Calculated properties

Task: estimate the PBEsol+D3 result for Ca4CuAg3Te4F4 [I-42m] (remark: doubtful: it includes the strain energy of another functional's geometry).
Answer: mixing energy relative to CaCuTeF and CaAgTeF in the P4/nmm structure -1.987 meV/atom